- RuPtNi$_{2}$Al$_{2}$ [No. 99]: PBEsol density of states within about 0.2 eV of the Fermi energy 0.859 states/eV per atom, G$_{VRH}$ 75.24 GPa, isotropic Young's modulus in the Voigt–Reuss–Hill (VRH) scheme 201.8 GPa, single-crystal elastic constant C11 306.4 GPa, single-crystal elastic constant C12 143.2 GPa, single-crystal elastic constant C13 199.5 GPa
- TaPt [No. 129]: r2SCAN calculated band gap 0.0 eV; vs lab value: TaPt (phase not stated): band gap = 0 eV (a metal, no gap)
- U$_{2}$RhC$_{2}$ [No. 139], (001) facet, 12.3 Å film: r2SCAN magnetic moment 0.6 μB/atom
- Ta$_{3}$Mo$_{8}$ [No. 12], niobium-for-tantalum substitution (site 2 of 2), 1 in 9: r2SCAN+rVV10 density of states within about 0.4 eV of the Fermi energy 0.469 states/eV per atom
- In$_{2}$PSb [No. 5]: r2SCAN (remark: doubtful: the gap is so narrow that the bands may be inverted) orientationally averaged effective hole mass (harmonic average) 0.065 m₀
- Sc$_{4}$Zr$_{5}$ [No. 139], (110) facet, 13.5 Å film: r2SCAN work function Φ 3.1 eV
- Au$_{6}$Ag$_{5}$In, slab cut parallel to the (001) plane, about 12 Å thick ({110} on the underlying tetragonal axes), with Hg for the outermost Au: LDA (VWN) (remark: doubtful) density of states within about 0.2 eV of the Fermi energy 0.304 states/eV per atom
- YbCuAs$_{2}$ [No. 129], (100) facet, 7.8 Å film: PBEsol work function Φ 4.2 eV
- Hf$_{4}$ZrRh [No. 123], (110) facet, 6.8 Å film: r2SCAN work function Φ 3.9 eV
- Ta5WC6 [C2/m], neutral C vacancy (next to 6 Ta), 36-atom cell: PBEsol density of states within about 0.4 eV of the Fermi energy 0.362 states/eV per atom
- Yb3Pd4 [R-3], neutral Yb-on-Pd antisite (site 1 of 3), 28-atom cell, Pd-rich: BEEF-vdW (remark: doubtful: it includes the strain energy of another functional's geometry) defect formation energy 3.9 eV
- Pb$_{2}$SeTe [No. 10], iodine-for-selenium substitution (site 2 of 2), 1 in 6: PBEsol ΔE$_{sub}$ 0.2 eV
- Rb3ScF6 [Fm-3m]: HSE06 cell volume per atom 20 Å³ per atom
- Cd5Zn3SSe7 [R3m], neutral Se vacancy (site 2 of 7), 48-atom cell: LDA calculated widest DOS gap near the Fermi level E$_{F}$ 0.552 eV, calculated E$_{LUMO}$ − E$_{HOMO}$ 0.552 eV
- In$_{5}$Ga$_{3}$Se$_{7}$S [No. 1], cadmium-for-gallium substitution (site 2 of 3), 1 in 6: r2SCAN+D3(BJ) (remark: doubtful: the moment doesn't fit the electron count, so bands are partly filled on this k-mesh) net spin magnetic moment per cell 0.556 μ_B, maximum local spin moment 0.042 μ_B
- alpha-RbN$_{3}$: HSE06 calculated band gap 5.5 eV